{"formula": "beta-AlF3", "xc": "DFT-r2SCAN", "elastic constant (C44) [GPa]": 49.6, "elastic constant (C55) [GPa]": 49.0, "elastic constant (C66) [GPa]": 75.6}
{"formula": "BaPt3AuGa", "sg": "P-6m2, no. 187", "xc": "DFT-r2SCAN", "calculated band gap [eV]": 0.00}